1. Ge2As2O5 [P-3m1, #164]: rev-vdW-DF2 (remark: doubtful) density of states within about 0.2 eV of the Fermi energy 0.056 states/eV per atom